Crystal, Symmetry, System, Theory, Vacuum work function [eV]
intermetallic Sc8Co2Ru, "C2/m, #12", "(010) surface plane, non-spin-polarized", r2SCAN+rVV10, 3.46
Rh5In4Al, C2/m, (510) surface, r2SCAN+rVV10, 4.81
intermetallic Ni2In2Ga, "P-3m1, #164", "(01-11) surface plane, non-spin-polarized", GGA-PBEsol, 4.29
ordered Hf0.4Zr0.2Ti0.4OsIrAl, "P4mm, #99", (110) surface plane, r²SCAN, 4.77
intermetallic Ta2ReZn, "Fm-3m, #225", (211) surface plane, GGA-PBEsol, 4.32
iron zirconium bromide FeZr6Br12, "R-3, #148", (01-12) surface plane, r2SCAN+rVV10, 3.57
titanium phosphide TiP2, "Pnma, #62", (210) surface plane, r²SCAN, 4.45
intermetallic V3Ni9Cu3Ga, "P2_1/m, #11", "(001) surface plane, non-spin-polarized", r²SCAN, 5.01
strontium tin selenide Sr3Sn4Se, "I4/mcm, #140", (310) surface plane, r2SCAN+rVV10, 3.68
SmCoGe2, Cmcm, "(110) surface, no spin", r²SCAN, 3.34
intermetallic TbGa3, "P6_3/mmc, #194", (0001) surface plane, r²SCAN, 3.87
Hf10CuC8S4, "P2/m, #10", (001) surface plane, r²SCAN, 4.73
Pt2NiAl, P4/mmm, (212) surface, r²SCAN, 4.79
intermetallic ZrZnAl2, "P4/mmm, #123", (211) surface plane, r²SCAN, 4.07
intermetallic Ni4CdGa3Pb, "P4/nmm, #129", "(001) surface plane, non-spin-polarized", GGA-PBEsol, 4.02
intermetallic Ca12IrPb4, "Im-3m, #229", (211) surface plane, r²SCAN, 2.90
Rh2MnPb, Fm-3m, (110) surface, r²SCAN, 4.43
cobalt gallium germanide CoGaGe, "Pnma, #62", "(112) surface plane, non-spin-polarized", r²SCAN, 4.49
magnesium zirconium nitride Mg2Zr3N5, "I4/mmm, #139", (001) surface plane, r²SCAN, 2.34
nickel gallium germanide Ni3Ga2Ge, "P6/mmm, #191", "(10-13) surface plane, non-spin-polarized", r²SCAN, 4.64
potassium yttrium telluride K3Y4Te8, "R-3m, #166", (0001) surface plane, r2SCAN+rVV10, 6.42
tantalum nickel beryllium silicide Ta3Ni4Be2Si2, "Immm, #71", "(110) surface plane, non-spin-polarized", r²SCAN, 4.71
yttrium hafnium nitride Y2Hf7N10, "C2/m, #12", (102) surface plane, r²SCAN, 2.53
intermetallic Pd8AuZn2, "C2/m, #12", (40-3) surface plane, r²SCAN, 4.99
Ac2NTe, "P4/nmm, #129", (102) surface plane, r²SCAN, 2.62
terbium iridium silicide TbIrSi, "Pnma, #62", (112) surface plane, GGA-PBEsol, 3.64
scandium aluminum nitride Sc4AlN3, "Cmcm, #63", (190) surface plane, r²SCAN, 2.90
VW, Cmmm, (131) surface, r²SCAN, 4.88
titanium nitride Ti9N7, "P-1, #2", (21-1) surface plane, r²SCAN, 3.01
CsB2C4N, "Amm2, #38", (100) surface plane, r2SCAN+rVV10, 1.51
platinum thallium silicide Pt2TlSi, "Pmmn, #59", (001) surface plane, GGA-PBEsol, 4.08
IrOs2O6, Pbcn, (001) surface, r²SCAN, 5.84